* Cu2ZnI2Cl2 (Cmm2): LDA bulk modulus 36 GPa
* In2GaAsSb2 (I-4m2): r2SCAN volume 30.8 Å³/atom
* In3Al2P2As3 (Imm2), +1.5% shear strain between [100] and [001]: PBEsol (remark: without LO-TO splitting) highest zone-center phonon frequency 392 cm-1
* SrFeCoSi2 (I-4m2): HISS lowest optical phonon at the zone centre (negative if imaginary) 144.5 cm⁻¹
* Cs2Rb2AuI2Br (Cmmm): HSE06 (remark: doubtful: it includes the strain energy of another functional's geometry) energy of mixing from Cs2Rb2AuBr3 and Cs2Rb2AuI3 in the Cmmm structure 3.505 meV/atom
* AlNb2W3 (P4/mmm): r2SCAN (remark: without LO-TO splitting) highest zone-center phonon frequency 344 cm-1
* CaLuZn4 (F-43m): r2SCAN volume 18.5 Å³/atom
* InAl2N3 (P-3m1), +1% uniaxial strain along [1-100]: rMS-RPBEl volume 9.9 Å³/atom
* Fe2BiSbO8 (Immm): HSE06 calculated band gap 2.07 eV
* Bi2Te2O7 (C2/m), uniaxially strained by +2% along [100], zero transverse strain: DSH calculated smallest direct gap 5.030 eV
* SnFBr (C2/m), under 8 GPa pressure: DD-PBE0 calculated band gap 2.80 eV
* LaGe5 (Immm): r2SCAN density of states within about 0.2 eV of the Fermi level 0.404 states/eV per atom
* SrZrAu2 (P4/mmm), same cell size and shape as SrZrPd2: MS0 density of states within about 0.2 eV of the Fermi level 0.773 states/eV per atom
* MgCd4Se4S (P1): HSE06 calculated band gap 1.98 eV
* Al2BP2As (I-4m2): HSE06 calculated band gap 1.49 eV
* Cs2PbBrI3 (Immm), +1.6% biaxial strain in the (001) plane, other dimensions held: MGGAC calculated band gap 2.61 eV